DFT (PBEsol) predicts that rhombohedral MgCd3Zn3Se7 (R3m, No. 160) (+4.5% biaxial strain in the (0001) plane) has a strain normal to the (0001) plane of -3.365 %.
DFT (PBEsol) predicts that rhombohedral Ge9Si5 (R3m, No. 160) (+1.6% biaxial strain in the (0001) plane) has a strain normal to the (0001) plane of -0.599 %.
DFT (PBEsol) predicts that trigonal YSc5N6 (P-3m1, No. 164) (-2.4% biaxial strain in the (0001) plane) has a strain normal to the (0001) plane of 1.135 %.
DFT (PBEsol) predicts that rhombohedral ordered Sn1.5Ge1.5N4 (R-3m, No. 166) (+0.75% biaxial strain in the (0001) plane) has a strain normal to the (0001) plane of -0.307 %.